DFT results

HSE06 on r2SCAN geometries predicts that an In atom (neighbours O at 2.10, 2.14, 2.19, 2.21 and 2.25 Å; nearest metal In at 3.23 Å; 4.96 Å from the defect) at an O vacancy (charge +1; the missing O was bonded to 1 In, 1 Ga and 2 Zn; nearest metals Ga at 1.9 Å, Zn at 2.2 Å, Zn at 2.3 Å, In at 2.5 Å and Zn at 3.3 Å) in amorphous form of InGaZnO$_4$ (remark: not checked against measurements; a learned potential made the glass; it may ionize in a larger cell; this method's Ga and In couplings were 30 to 70% too small in two measured radicals; the isotropic part lacks core polarization; this form is never the stable one in HSE06) has an isotropic ¹¹⁵In hyperfine coupling of 224 MHz, a principal ¹¹⁵In hyperfine value (smallest in size) of 221 MHz, a principal ¹¹⁵In hyperfine value (middle in size) of 221 MHz and a principal ¹¹⁵In hyperfine value (largest in size) of 231 MHz.